Calculated properties

formula; space group; method; calculated band gap [eV]
Sr₃CaRhO₆; R-3c, No. 167; HSE; 1.51
Cs₃TiOF₅; I4mm, No. 107; HSE; 6.16
PtPS; Pbcn, No. 60; HSE; 2.46
alpha-trizinc diphosphate; -; GW (G0W0 from r2SCAN); 6.94
SrPbGeO4; P212121; HSE; 4.78
K₂CaCeO₄; P2/m, No. 10; HSE; 4.12
TlCuHfSeS₂; Cmcm, No. 63; HSE; 1.34
Mg2Ag5Ga5; C2/m; r²SCAN; 0.00
CsCeAuTe₃; Cmcm, No. 63; HSE; 0.93
K₂PtU₃O₁₂; R-3m, No. 166; HSE; 2.98
Na₂CoFeF₈; Cmmm, No. 65; r2SCAN+U; 2.05
Sr₂Mg₃Pt₂; C2/m, No. 12; r²SCAN; 0.00
C₁₇H₁₆O₂; P2₁, No. 4; HSE; 3.92
BaSrAu₄; P6/mmm, No. 191; r²SCAN; 0.00
C7H8N4; P21212; HSE; 5.52
Ti₃V₃Ir₂; R32, No. 155; r²SCAN; 0.00
MgFeB14; Imma; HSE; 1.51
chromium(IV) fluoride; C2/c, No. 15; HSE; 3.29
RbCuPtCl₆; P312, No. 149; HSE; 1.43
MgPtAsO₆; P-31c, No. 163; HSE; 0.00
Sr2PdH6; I4/mmm; HSE; 0.00
K₂PaNpTe₄; P2/m, No. 10; HSE; 0.00
Li₂GaAlTe₄; I-4, No. 82; r2SCAN+rVV10; 2.00
YInBr₄; C2/m, No. 12; HSE; 2.93
La₃NSe₃; P2₁/c, No. 14; HSE; 2.06
Ag₂HfF₆; C2/c, No. 15; HSE; 4.16
Rb₆MnS₄; P6₃mc, No. 186; HSE; 2.47
CsAg₃SeS; P3m1, No. 156; HSE; 2.74
SrPt₂Ga₂; P4/nmm, No. 129; r²SCAN; 0.00
Pd5Pt6Bi; Immm; r²SCAN; 0.00
ThPaSbN₂; I4mm, No. 107; HSE; 0.63
NiRh₂; Pmmm, No. 47; HSE; 0.00